Computed values

In3AsSeS (#5)
functional: GGA-PBEsol
density of states within about 0.4 eV of the Fermi level: 0.275 states/eV per atom
highest zone-centre vibration of the computed cell: 184.9 cm⁻¹

Sc5Au (#12)
functional: r²SCAN
lowest optical phonon at the zone centre (negative if imaginary): 65.89 cm⁻¹

LuHAt2 (#194), under 4 GPa pressure
functional: HSE06+D3
remark: without LO-TO splitting
top optical phonon: 964 cm⁻¹

HfZrAuCu (#35)
functional: GGA-PBEsol
remark: doubtful: it relaxed to a cell whose proportions differ from the given one's by over 8%
volume: 18 Å³ per atom

Si2MoWO10 (P-1)
functional: SevenNet-0 (machine-learned potential)
volume: 13 Å³ per atom

LuFeNO (#123)
functional: r²SCAN
lowest optical phonon at the zone centre (negative if imaginary): 70.42 cm⁻¹

Cu3Si (Cmmm)
functional: DFT-LDA
energy of formation: 0.0 eV per atom
observed: Cu3Si (phase not stated): formation enthalpy -13.6 kJ/mol

Pb2CaBiBr2Cl (#123)
functional: DFT-LDA
remark: without LO-TO splitting
top optical phonon: 208 cm⁻¹

ordered Sn0.5Si0.5P (#122)
functional: GGA-PBEsol
remark: without LO-TO splitting
top optical phonon: 483 cm⁻¹

RuPdSi2 (#225)
functional: SCAN
density of states within about 0.2 eV of the Fermi level: 0.831 states/eV per atom
mean Fermi velocity: 4.107 10⁵ m/s

LaNiCuSi (#187)
functional: GGA-PBEsol
remark: doubtful
resistivity from phonons at 300 K (along c): 97.16 μΩ cm

Ti2ZnGe3 (#38), (100)-plane biaxial strain: +2%, cell clamped out of plane
functional: r²SCAN
remark: without LO-TO splitting
top optical phonon: 292 cm⁻¹

ZrVRu2 (#123)
functional: PET-OMat-S (machine-learned potential)
elastic constant C44: 46.74 GPa
Poisson's ratio (Hill average): 0.368
longitudinal speed of sound in a polycrystal: 5.455 km/s
transverse speed of sound in a polycrystal: 2.496 km/s
elastic Debye temperature: 335.4 K

ZnHgGe2O6 (#146)
functional: GGA-PBEsol
calculated smallest direct gap: 0.637 eV

TaFeNiAl (#216)
functional: revTPSS
net moment: 0.4 μB per atom

MgZnSi2P4 (#82)
functional: GGA-PBEsol
remark: doubtful
mean electronic relative permittivity: 9.873
mean lattice thermal conductivity at 300 K: 16.54 W/(m K)
lattice thermal conductivity across the c axis at 300 K: 16.63 W/(m K)
lattice thermal conductivity along the c axis at 300 K: 16.34 W/(m K)
mean lattice thermal conductivity at 300 K with a single isotope of each element: 17.02 W/(m K)
long-wavelength refractive index (mean over directions): 3.142